First-principles data

B1WC gives Pb$_{4}$CaO$_{5}$ (space group I4/m) a computed band gap of 1.40 eV.
PET-MAD-S 1.6 (machine-learned potential) gives NbCu$_{6}$Al$_{5}$ (space group Cmmm) (remark: doubtful: it relaxed to a cell whose proportions differ from the given one's by over 8%) a bulk modulus of 118 GPa.
SCAN gives InAu$_{2}$Sb (space group P4/mmm) a density of states within about 0.2 eV of the Fermi level of 0.361 states/eV per atom and a mean Fermi velocity of 11.40 10⁵ m/s.
rSCAN predicts that ZnAl$_{4}$Sb$_{4}$S (space group R3m) has an electron effective mass of 0.18 electron masses.
evGW@r2SCAN predicts that ordered CrSeCl$_{0.5}$I$_{0.5}$ (space group Pmm2) (ε$_{biax}$ = +2% in the (001) plane) has a computed band gap of 1.87 eV.
MACE-MPA-0 (machine-learned potential) predicts that Cd$_{7}$Se$_{5}$Te$_{2}$ (space group R3m) has a volume of 32.1 Å³ per atom.
r2SCAN+D3(BJ) predicts that InSeF (space group C2/m) has an electron effective mass of 0.25 electron masses.
MS-PBEl gives NbTi$_{3}$P$_{2}$ (space group I4mm) a formation energy of -0.98 eV per atom.
DFT-PBEsol predicts that WV3C2N2 (space group P-6m2) has a volume of 9.2 Å³ per atom.
vdW-DF2 gives A15 Nb$_{3}$Ir a computed band gap of 0.00 eV. Experimentally, it has a band gap of 0 eV (A15, a metal, no gap).
GFN1-xTB (tight binding) gives Pb$_{3}$CdSe$_{4}$ (space group P4/mmm) a shear modulus (Hill average) of 31.44 GPa, a Young's modulus (Hill average) of 83.22 GPa, an elastic constant C11 of 127.2 GPa, an elastic constant C12 of 102.2 GPa, an elastic constant C13 of 21.08 GPa and an elastic constant C33 of 167.5 GPa.
HISS gives PdFe$_{5}$B$_{2}$ (space group Immm) (remark: doubtful: it relaxed to a cell whose proportions differ from the given one's by over 8%) a magnetic moment of 1.83 μB per atom.
HISS predicts that Au$_{3}$Ni$_{5}$ (space group I-4m2) (in the ferromagnetic phase) has a magnetic moment of 0.58 μB per atom.
MACE-MPA-0+D3(BJ) (machine-learned potential) predicts that Li$_{2}$SnBr$_{6}$ (space group P-31m) has a volume of 26.8 Å³ per atom.
rSCAN predicts that Pb$_{2}$CuO$_{2}$ClBr (space group I4mm) has a density of states within about 0.2 eV of the Fermi level of 0.145 states/eV per atom.
DFT-r2SCAN gives LaZn$_{2}$GeP (space group Cmcm) a formation energy of -0.68 eV per atom.